Simulation summary

a freestanding (110)-oriented ZrO2 thin film 8 cation layers thick, cut from the ferroelectric orthorhombic Pca2_1 phase (polar axis c, in-plane lattice relaxed, with areas as cut, bare) was studied in HSE06 on r2SCAN+rVV10 geometries (remark: not checked against measurements), where its surface formation energy (mean of both faces) equals 1.51 J/m², its energy with respect to the bulk monoclinic (P21/c) phase equals 501.6 meV per cation, its total energy of the corresponding bulk phase relative to the bulk m-phase (P21/c) equals 62.7 meV per cation and its absolute vacuum-level difference between the two surfaces equals 0.01 eV.
a freestanding (011)-oriented monoclinic HfO2 (P21/c) thin film with a thickness of 5 cation layers (bare) was studied in PBEsol on r2SCAN+rVV10 geometries (remark: not checked against measurements), where its surface formation energy (mean of both faces) equals 1.79 J/m², its energy with respect to the bulk monoclinic (P21/c) phase equals 835.2 meV per cation and its absolute vacuum-level difference between the two surfaces equals 0.56 eV.
a freestanding (001)-oriented monoclinic Hf0.5Zr0.5O2 (P21/c) thin film with a thickness of 6 cation layers (Hf and Zr in alternate planes, with 2 × (O replaced by NH) on each face per 27 Å² cell) was studied in HSE06 on r2SCAN+rVV10 geometries (remark: not checked against measurements), where its surface formation energy (mean of both faces, relative to the crystal and free NH3 and H2O at 0 K) equals 2.69 J/m², its E_form referenced to monoclinic P21/c bulk and free molecular NH3 and H2O at 0 K equals 745.0 meV per cation, its total energy of the corresponding bulk phase relative to the bulk m-phase (P21/c) equals 0.1 meV per cation and its E_sub per O replaced by NH (referenced to the clean slab, NH3 consumed, H2O formed, negative if favored) equals 0.955 eV.